[GGA-PBEsol] K4ZnAsP (R3m) (remark: doubtful): directional harmonic mean hole mass ⟨1/mh*⟩⁻¹ = 2.268 m_e
[WC] CdAlGaS4 (C2) (remark: doubtful): directional harmonic mean hole mass ⟨1/mh*⟩⁻¹ = 2.048 m_e
[PBE+D2] GeSb2Se2Te2 (R3m) (remark: doubtful: the gap is so narrow that the bands may be inverted): directional harmonic mean hole mass ⟨1/mh*⟩⁻¹ = 0.738 m_e
[PBE+D3(BJ)] InGaS2 (R3m): directional harmonic mean hole mass ⟨1/mh*⟩⁻¹ = 0.296 m_e
[WC] MgZnAl4O8 (F-43m) (remark: doubtful): directional harmonic mean hole mass ⟨1/mh*⟩⁻¹ = 1.065 m_e
[mBJ] Al3InP2Sb2 (Cm): directional harmonic mean hole mass ⟨1/mh*⟩⁻¹ = 0.263 m_e
[DFT-LDA] Sn3ZnO4 (Pmm2): directional harmonic mean hole mass ⟨1/mh*⟩⁻¹ = 0.693 m_e
[rVV10] Sn3SiS8 (C2/m) (remark: doubtful): directional harmonic mean hole mass ⟨1/mh*⟩⁻¹ = 0.691 m_e
[GGA-PBEsol] Sc2TiSiO7 (Cm) (remark: doubtful): directional harmonic mean hole mass ⟨1/mh*⟩⁻¹ = 4.751 m_e
[PW91] Ca2MgCdSi4O12 (C2): directional harmonic mean hole mass ⟨1/mh*⟩⁻¹ = 2.495 m_e
[PBE+D3(BJ)] Hf4ZrS10 (C2/m): directional harmonic mean hole mass ⟨1/mh*⟩⁻¹ = 0.654 m_e, arithmetic mean of the Voigt and Reuss shear moduli = 28.46 GPa, modulus of elasticity (Hill average) = 69.06 GPa
[DFT-LDA] In4AlP2As3 (Cm) (remark: doubtful: the gap is so narrow that the bands may be inverted): directional harmonic mean hole mass ⟨1/mh*⟩⁻¹ = 0.068 m_e
[PBE+D3(BJ)] 3R-MoSe2, two-dimensional (2D) nanosheet, 4 layers thick: directional harmonic mean hole mass ⟨1/mh*⟩⁻¹ = 0.890 m_e
[DFT-LDA] 4H-SnS2, two-dimensional (2D) nanosheet, 2 layers thick: directional harmonic mean hole mass ⟨1/mh*⟩⁻¹ = 0.437 m_e
[r²SCAN] Au2BrCl (I4_1md): directional harmonic mean hole mass ⟨1/mh*⟩⁻¹ = 0.530 m_e, arithmetic mean of the Voigt and Reuss shear moduli = 2.20 GPa, modulus of elasticity (Hill average) = 6.31 GPa, highest zone-center phonon frequency of the computed cell = 304.3 cm-1, Poisson's ratio (Voigt–Reuss–Hill average) = 0.435, aggregate compressional wave velocity VP = 1.575 km s⁻¹
[rev-vdW-DF2] Sn4P4IBr3 (P1) (remark: doubtful): directional harmonic mean hole mass ⟨1/mh*⟩⁻¹ = 0.365 m_e
[WC] BaCaF2Cl2 (Imma) (remark: doubtful): directional harmonic mean hole mass ⟨1/mh*⟩⁻¹ = 1.332 m_e
[r²SCAN] In3Ga3As5P (Cm) (remark: doubtful: the gap is so narrow that the bands may be inverted): directional harmonic mean hole mass ⟨1/mh*⟩⁻¹ = 0.066 m_e
[PBE+D3(BJ)] CdCl2 (P-4m2), sheet, 3 layers: directional harmonic mean hole mass ⟨1/mh*⟩⁻¹ = 1.292 m_e
[DFT-LDA] Zr3GeSi2N8 (Pm) (remark: doubtful): directional harmonic mean hole mass ⟨1/mh*⟩⁻¹ = 1.503 m_e
[DFT-LDA] CrSiTe3 (R-3) (remark: doubtful: the gap is so narrow that the bands may be inverted): directional harmonic mean hole mass ⟨1/mh*⟩⁻¹ = 0.679 m_e
[r²SCAN] Sc4Au4SnGe3 (P-43m): directional harmonic mean hole mass ⟨1/mh*⟩⁻¹ = 0.242 m_e, arithmetic mean of the Voigt and Reuss shear moduli = 47.29 GPa, modulus of elasticity (Hill average) = 123.4 GPa, energy of mixing ΔE_mix (reference states: ScAuSn and ScAuGe, both in space group F-43m) = 11.73 meV atom⁻¹, Poisson's ratio (Voigt–Reuss–Hill average) = 0.305, aggregate compressional wave velocity VP = 4.407 km s⁻¹
[r²SCAN] Bi2SSeTe, sheet (remark: doubtful): directional harmonic mean hole mass ⟨1/mh*⟩⁻¹ = 0.426 m_e
[r²SCAN] SnZn3O4 (Cm): directional harmonic mean hole mass ⟨1/mh*⟩⁻¹ = 2.986 m_e
[GGA-PBE] Y9Sc2InN12 (C2/m): directional harmonic mean hole mass ⟨1/mh*⟩⁻¹ = 0.433 m_e, energy of mixing ΔE_mix (reference states: Y3ScN4 and Y3InN4, both in space group R-3m) = 4.894 meV atom⁻¹
[r²SCAN] In3Ga2P2As3 (R3m) (remark: doubtful: the gap is so narrow that the bands may be inverted): directional harmonic mean hole mass ⟨1/mh*⟩⁻¹ = 0.087 m_e
[optB88-vdW] Ge4SSe3 (Pmc2_1): directional harmonic mean hole mass ⟨1/mh*⟩⁻¹ = 0.372 m_e
[GGA-PBE] HfS2 (Pca21): directional harmonic mean hole mass ⟨1/mh*⟩⁻¹ = 0.362 m_e
[rev-vdW-DF2] α-SnSe (Pnma), two-dimensional (2D) nanosheet, 1-layer (remark: doubtful): directional harmonic mean hole mass ⟨1/mh*⟩⁻¹ = 0.126 m_e
[GGA-PBEsol] Ga2ScAlSe6 (R3): directional harmonic mean hole mass ⟨1/mh*⟩⁻¹ = 0.804 m_e
[GGA-PBE] Pb3SiGe2C6 (P31m): directional harmonic mean hole mass ⟨1/mh*⟩⁻¹ = 0.148 m_e, arithmetic mean of the Voigt and Reuss shear moduli = 88.08 GPa, modulus of elasticity (Hill average) = 213.0 GPa, highest zone-center phonon frequency of the computed cell = 757.2 cm-1, energy of mixing ΔE_mix (reference states: PbSiC2 and PbGeC2, both in space group P3m1) = -5.496 meV atom⁻¹
[GGA-PBE] pyrochlore La2Hf2O7: directional harmonic mean hole mass ⟨1/mh*⟩⁻¹ = 0.746 m_e, highest zone-center phonon frequency of the computed cell = 727.9 cm-1